Computed values

1. zinc-blende BN, Cd incorporated on the B sublattice: DFT-r2SCAN (remark: this charge state isn't settled) minimum Cd–N interatomic distance in charge state +2 1.94 angstrom, Δr(Cd) from the lattice site, q = +2 0.01 angstrom, minimum Cd–N interatomic distance in charge state +1 1.93 angstrom, Δr(Cd) from the lattice site, q = +1 0.01 angstrom